Crystal, Symmetry, System, Functional, Remark, Result
RhGa2Al6, "P-62m, #189", -, WC, -, density of states N(E) averaged over approximately EF ± 0.2 eV 0.272 states/eV per atom
HfTiN, P4/nmm, -, BEEF-vdW, -, compression modulus 187 GPa
MnCu2Ga, "Fm-3m, #225", relaxed from I4/mmm, RPA@PBEsol, doubtful: it includes the strain energy of another functional's geometry, energy difference ΔE with respect to the Fm-3m phase -8.35 meV/atom
WTi2IrO8, "Cmm2, #35", at p = 20 GPa, PBEsol, -, mean atomic volume 10 Å³/atom
Nb2MoAu2, I4/mmm, -, r²SCAN+SOC, -, E_f -0.2 eV per atom
AlSF, "P2_1/m, #11", -, HSE06+D3(BJ), -, calculated minimum direct energy gap 5.349 eV
TaV2Ti2Si10, "I4/mmm, #139", -, r²SCAN, -, density of states N(E) averaged over approximately EF ± 0.4 eV 0.463 states/eV per atom
Sr2SiPtO6, "I4/m, #87", -, SevenNet-l3i5+D3(BJ) (machine-learned potential), -, frequency of the lowest Γ-point optical mode (negative values denote imaginary frequencies) 76.21 cm^-1
ZnSiS, "P3m1, #156", -, rev-vdW-DF2, -, mean atomic volume 17 Å³/atom
C6H6N2O2Se, "P-1, #2", -, rev-vdW-DF2, -, calculated minimum direct energy gap 2.514 eV
ZnMg4Se2Te3, "C2/m, #12", -, r²SCAN, -, E_f -1.0 eV per atom
GaB4NP4, "R3m, #160", -, LDA, -, calculated Eg 0.0 eV